DFT (PBEsol) run on La2Pt4Ga3Si [No. 21], neutral missing platinum atom (v_{Pt}) (site 3 of 3), relative to the pure elements, supercell of 30 atoms finished: ΔE_f = 2.66 eV
DFT (PBEsol) run on TiNb4Mo5 [No. 123] (remark: without LO-TO splitting) finished: ω_max(Γ) = 282 cm^-1
HSE06 hybrid DFT run on Be2Hg2STe3 [No. 25], vanadium-on-beryllium substitution (next to 4 Te), 1 of 8 replaced finished: theoretical width of the largest electronic gap close to E_F = 0.848 eV, theoretical HOMO-LUMO gap = 0.848 eV, net spin magnetic moment per cell = 3 μ_B, maximum site-projected spin moment = 2.656 μ_B
HSE06 hybrid DFT run on Sr3Sc2O5Te [No. 123], phosphorus-on-oxygen substitution (P_{O}) (4-fold site), 5% P doping finished: theoretical width of the largest electronic gap close to E_F = 2.187 eV, theoretical HOMO-LUMO gap = 0.714 eV, net spin magnetic moment per cell = 1 μ_B, maximum site-projected spin moment = 0.463 μ_B
r2SCAN meta-GGA run on MgCdZnS3(100) [No. 44], 7.9-Å-thick slab finished: conduction band minimum below the vacuum level = 3.62 eV
HSE06 hybrid DFT run on copper antimony disulphide(001) [No. 15], 10.6-Å-thick slab (remark: doubtful) finished: theoretical bandgap energy = 0.58 eV [experiment: CuSbS2 (Pnma): band gap 1.5 eV (direct, p-type)]
DFT (PBEsol) run on indium sulphide [No. 8], neutral missing indium atom (v_{In}), periodic cell with 35 atoms finished: net spin magnetic moment per cell = 1 μ_B, maximum site-projected spin moment = 0.314 μ_B
r2SCAN+SOC run on Ta5Mo3 [No. 123], neutral missing molybdenum atom (v_{Mo}) (site 1 of 2), periodic cell with 32 atoms finished: near-Fermi-level density of states (DOS, window half-width ≈ 0.4 eV) = 0.843 states/eV per atom
r2SCAN meta-GGA run on Hf4Zr3TiO4 [Cm] finished: mean Ti–neighbor distance (3 nearest neighbors) = 2.219 Å, mean Zr–neighbor distance (3 nearest neighbors) = 2.319 Å
N12 run on ordered Hg0.25Zn0.75Se(11-20) [No. 156], 4.1-Å-thick slab finished: conduction band minimum below the vacuum level = 3.35 eV
DFT (PBEsol) run on Mg5Y6Bi [No. 71], neutral missing yttrium atom (v_{Y}) (next to 2 Bi, 6 Mg and 6 Y), relative to the pure elements, supercell of 24 atoms finished: ΔE_f = 1.40 eV
DD-r2SCANH run on ZrTi2Sn2S10 [No. 156], nitrogen-on-sulfur substitution (N_{S}) (site 6 of 10), 1 of 30 replaced finished: theoretical width of the largest electronic gap close to E_F = 1.124 eV, theoretical HOMO-LUMO gap = 1.124 eV, net spin magnetic moment per cell = 1 μ_B, maximum site-projected spin moment = 0.764 μ_B